Computed values

formula	space group	case	method	remark	result	experimental value
Hf2Sn3Se10	P-3m1	-	MS-B86bl	-	directional harmonic mean hole mass ⟨1/m_h*⟩⁻¹ 0.300 mₑ	-
AuInS2	P42/m	-	r2SCAN	doubtful	directional harmonic mean hole mass ⟨1/m_h*⟩⁻¹ 1.155 mₑ	-
Hf1 O8 Si3	C2/m, #12	-	PBEsol	-	directional harmonic mean hole mass ⟨1/m_h*⟩⁻¹ 1.512 mₑ	-
F2 Hg1	P4_2/mnm, #136	-	PBEsol+U	-	directional harmonic mean hole mass ⟨1/m_h*⟩⁻¹ 2.888 mₑ	-
Hf1 Mg1 O3	P4mm, #99	-	WC	doubtful	directional harmonic mean hole mass ⟨1/m_h*⟩⁻¹ 1.728 mₑ	-
AlBN2	P-4m2	+3% biaxial strain in the (110) plane, other dimensions held	PBEsol	-	directional harmonic mean hole mass ⟨1/m_h*⟩⁻¹ 0.809 mₑ; E_strained − E_unstrained 26.77 meV/atom; ⟨σ_∥⟩ (tension positive) 17.09 GPa	-
O6 P4 S1	P2_1/c, #14	under 2 GPa pressure	PBEsol+D3(BJ)	-	directional harmonic mean hole mass ⟨1/m_h*⟩⁻¹ 0.743 mₑ	-
B2 O6 Pb1 Zr1	R-3, #148	-	PBEsol	-	directional harmonic mean hole mass ⟨1/m_h*⟩⁻¹ 1.863 mₑ; shear modulus (VRH average) 45.67 GPa; E_VRH 120.6 GPa; elastic stiffness coefficient c11 245.0 GPa; elastic stiffness coefficient c12 90.35 GPa	-
C3H12AlN	R3m	+3.6% biaxial strain in the (11-20) plane, other dimensions held	r2SCAN+D3(BJ)	doubtful	directional harmonic mean hole mass ⟨1/m_h*⟩⁻¹ 3.748 mₑ	-
Ni1 O4 Sr3	Pm-3m, #221	-	r2SCAN	not the ground state	directional harmonic mean hole mass ⟨1/m_h*⟩⁻¹ 0.994 mₑ; maximum spin magnetic moment on a single atom 1.689 μ_B	-
C6 N6 O3	P2_1, #4	biaxially strained by +2.25% in the (001) plane, cell otherwise fixed	HSE06+D3(BJ)	doubtful	directional harmonic mean hole mass ⟨1/m_h*⟩⁻¹ 6.291 mₑ	-
C8H6N2O2S4	P-1	at 1.5 GPa	r2SCAN+D3(BJ)	-	directional harmonic mean hole mass ⟨1/m_h*⟩⁻¹ 0.616 mₑ	-
orthorhombic Bi2Se3	Pnma, #62	(001) biaxial strain, ε = +0.75%	PBEsol	doubtful	directional harmonic mean hole mass ⟨1/m_h*⟩⁻¹ 0.310 mₑ	unstrained Bi2Se3 (R-3m): hole mass 0.125 m_e
Cd3 Hg1 S4	R3m, #160	constrained to the HgZn3S4 lattice	GAM	-	directional harmonic mean hole mass ⟨1/m_h*⟩⁻¹ 0.369 mₑ	-
As1 Na1 O4 Zn1	I-4, #82	-	MVS	doubtful	directional harmonic mean hole mass ⟨1/m_h*⟩⁻¹ 3.118 mₑ	-
Pb3 S4 Zn1	P-43m, #215	-	r2SCAN	-	directional harmonic mean hole mass ⟨1/m_h*⟩⁻¹ 0.629 mₑ	-
Nb3TeCl7	P3m1	-	r2SCAN+D3(BJ)	-	directional harmonic mean hole mass ⟨1/m_h*⟩⁻¹ 4.096 mₑ	-
C28H32CdO9	C2	at 3 GPa	mBEEF	doubtful	directional harmonic mean hole mass ⟨1/m_h*⟩⁻¹ 5.893 mₑ	-
O6 Pb2 Ti1 Zr1	Fm-3m, #225	-	PBEsol	-	directional harmonic mean hole mass ⟨1/m_h*⟩⁻¹ 0.439 mₑ; shear modulus (VRH average) 24.17 GPa; E_VRH 69.41 GPa; elastic stiffness coefficient c11 322.4 GPa; elastic stiffness coefficient c12 109.1 GPa	PbZr0.5Ti0.5O3 (alloy): shear modulus 30 GPa (ceramic, sample possibly porous)
YGeNO2	I212121	on the lattice of YTiNO2	r2SCAN	-	directional harmonic mean hole mass ⟨1/m_h*⟩⁻¹ 1.521 mₑ	-
C10H15N3O8	P1, #1	-	vdW-DF2	doubtful	directional harmonic mean hole mass ⟨1/m_h*⟩⁻¹ 5.650 mₑ	-
As1 Bi1 Ca2 O1 Sr2	I4mm, #107	(110) biaxial strain, ε = +1.5%	PBEsol	doubtful	directional harmonic mean hole mass ⟨1/m_h*⟩⁻¹ 0.254 mₑ	-
F7 Pb1 Sb1	P-1, #2	-	r2SCAN+rVV10	-	directional harmonic mean hole mass ⟨1/m_h*⟩⁻¹ 3.045 mₑ	-
Cd1 O4 Zn3	Cm, #8	-	r2SCAN	-	directional harmonic mean hole mass ⟨1/m_h*⟩⁻¹ 0.471 mₑ	-